DFT results

Within r²SCAN, Na4Pa3TaN8 [R-3m] is found to have an energy offset between the first and second valence bands of 0.00 eV.